DFT results

Q: What does DFT (PBEsol) give for substitutional Na on the In site in chalcopyrite CuInSe2 (I-42d, #122) (sublattice concentration 1/8)?
A: The calculated gap between filled and empty levels is 0.000 eV.

Task: estimate the r2SCAN meta-GGA result for substitutional P on the Te site (site 1 of 4) in Te2Br (Pnma, #62) (sublattice concentration 1/32).
Answer: calculated gap between filled and empty levels 0.000 eV